First-principles data

According to r2SCAN+rVV10, a hole trapped by its own lattice distortion in GeS2 in P42/nmc, no. 137 (remark: no self-trapped carrier was found) has a stabilisation energy of the self-trapped state of 0.00 eV.

According to DFT-r2SCAN, a hole trapped by its own lattice distortion in CaMgB14 in Imma, no. 74 has a stabilisation energy of the self-trapped state of 0.05 eV, an energy level above the valence band maximum of 0.42 eV and a structural distortion energy ΔE_dist of 0.37 eV.

At the DFT-r2SCAN level, an electron trapped by its own lattice distortion in 6H-perovskite Ba3MgSb2O9 shows a stabilisation energy of the self-trapped state of 0.42 eV, a level position below the CBM of 2.11 eV and a structural distortion energy ΔE_dist of 1.69 eV.

At the DFT-r2SCAN level, an electron trapped by its own lattice distortion in columbite-type SnO2 (remark: no self-trapped carrier was found) shows a stabilisation energy of the self-trapped state of 0.00 eV.

According to DFT-r2SCAN, a hole trapped by its own lattice distortion in NaBaPdH3 in P63/mmc, no. 194 (remark: no self-trapped carrier was found) has a stabilisation energy of the self-trapped state of 0.00 eV.

According to DFT-r2SCAN, a hole trapped by its own lattice distortion in AlVO4 in P-1, no. 2 has a stabilisation energy of the self-trapped state of 0.53 eV, an energy level above the valence band maximum of 1.39 eV, a structural distortion energy ΔE_dist of 0.86 eV and a hopping barrier of 0.26 eV.

At the DFT-r2SCAN level, a hole trapped by its own lattice distortion in Ti3W(PO4)6 in R3, no. 146 shows a stabilisation energy of the self-trapped state of 0.74 eV, an energy level above the valence band maximum of 1.85 eV and a structural distortion energy ΔE_dist of 1.11 eV.

According to DFT-r2SCAN, a hole trapped by its own lattice distortion in LaYZn2As2O2 in P4mm, no. 99 (remark: no self-trapped carrier was found) has a stabilisation energy of the self-trapped state of 0.00 eV.